Calculated properties

PET-OMat-S (machine-learned potential) gives trigonal RhPt$_{2}$Ga$_{2}$ (#164) a compression modulus of 164 GPa.
SOGGA predicts that MgHf4Zr5 (P4/mmm) has a density of states within about 0.2 eV of the Fermi energy of 1.327 states/eV per atom.